At the DFT-PBE level, a sheet of CdI2 shows an electron affinity of 3.94 eV.
According to DFT-PBEsol, a sheet of In8Te2Se5S (+1.5% uniaxial strain in its plane, at right angles to a shortest lattice vector) has an electron affinity of 4.37 eV.
At the DFT (LDA) level, a nanosheet of C (uniaxial strain of +1% in the sheet plane, transverse to the shortest primitive vector, no Poisson relaxation) shows an electron affinity of 4.52 eV.
At the PBE0@PBE level, a nanosheet of ordered WS0.5Se1.5 (remark: doubtful) shows an electron affinity of 3.27 eV.
At the DFT (LDA) level, a nanosheet of thallium iodide (TlI) (both in-plane lattice constants changed by +2%) shows an electron affinity of 2.94 eV.
At the HSE06@PBE level, a sheet of InTe shows an electron affinity of 3.86 eV.
According to HSEsol, a nanosheet of copper fluoride (CuF2) has an electron affinity of 5.37 eV.
According to DFT-PBE, a nanosheet of vanadium telluride (VTe2) has an electron affinity of 4.86 eV.
At the HSE06@PBE level, a nanosheet of ordered Sn0.5Ge0.5S shows an electron affinity of 3.62 eV.
At the DFT-PBE level, a nanosheet of BiS6Sb3 (remark: doubtful) shows an electron affinity of 5.14 eV.
According to DFT-PBEsol, a nanosheet of BiSb3Se6 has an electron affinity of 4.96 eV.
According to DFT-PBEsol, a nanosheet of hafnium zirconium selenide (Hf2ZrSe6) (both in-plane lattice constants changed by -1.5%) has an electron affinity of 5.14 eV.
According to DFT-HSE06, a nanosheet of lead oxide (PbO) (both in-plane lattice constants changed by +0.5%) has an electron affinity of 1.79 eV.
According to DFT-PBEsol, a nanosheet of ordered W0.5Mo0.5Se2 (+2.25% uniaxial strain along the shortest lattice vector, other dimensions fixed) has an electron affinity of 3.82 eV.
According to DFT-PBE, a nanosheet of Hf2PtS5Se (uniaxial strain of +2% in the sheet plane, transverse to the shortest primitive vector, no Poisson relaxation) (remark: doubtful) has an electron affinity of 4.85 eV.
At the DFT-PBE level, a nanosheet of HfS2Se2Ti (+1.5% uniaxial strain along the shortest lattice vector) (remark: doubtful) shows an electron affinity of 5.51 eV.
According to RPBE, a sheet of SnPtS2Se2 (+1.2% biaxial strain in its plane) (remark: doubtful) has an electron affinity of 4.81 eV.
At the DFT-PBEsol level, a nanosheet of manganese bismuth sulfide (MnBi2S4) (both in-plane lattice constants changed by -0.5%) shows an electron affinity of 4.68 eV.
According to DFT (LDA), a nanosheet of indium sulfide (InS) has an electron affinity of 4.66 eV.
According to MS2, a nanosheet of SSeSn (remark: doubtful) has an electron affinity of 4.90 eV.
According to DFT-PBE, a nanosheet of tungsten sulfide (WS2) has an electron affinity of 3.87 eV.
At the DFT-PBE level, a nanosheet of Bi2SbScSe2Te4 (both in-plane lattice constants changed by +6%) (remark: doubtful) shows an electron affinity of 5.02 eV.
According to DFT-r2SCAN, a nanosheet of lead zirconium bromide (PbZrBr6) (both in-plane lattice constants changed by +1.5%) has an electron affinity of 4.25 eV.
According to revPBE, a sheet of Ge2SSe (+4.8% biaxial strain in its plane) (remark: doubtful: it relaxed to a cell whose proportions differ from the given one's by over 8%) has an electron affinity of 3.37 eV.